Simulation summary

CO adsorbed on GaN(10-10), with one OH on each top Ga and one H on each top N, coverage 1.01 per nm², intact
functional: r2SCAN+rVV10
remark: at best metastable, as a reacted form is lower in r2SCAN+rVV10
nearest nonbonded approach of adsorbate C to surface H: 2.62 Å
largest change in C-O bond length on adsorption: 0.000 Å